First-principles data

[transition-state theory on rev-vdW-DF2//r2SCAN+rVV10 (no better than guessing on published processes)] Ru(0001) (clean) vs. a-SiO2 (4.1 OH nm⁻²), initial uptake of MoOF4 with no inhibitor, gas-phase precursor at a pressure of 10 Pa (remark: this method missed its lab check on sticking probabilities; first steps on ideal surfaces, not a film's selectivity; one patch of a glass that a learned potential made; the slab has a lower form; this approach missed its lab check on selectivity; uptake on Ru(0001) may be too high): log10(R_Ru(0001)/R_SiO2) for uptake at 250 °C = 0.7